DFT results

| crystal | space group | system | method | DOS within ~0.4 eV of EF [states/eV per atom] |
|---|---|---|---|---|
| Zn2Cu2Mg3P4 | P-3m1 | Au_Zn defect, 1 in 8 | TM | 0.089 |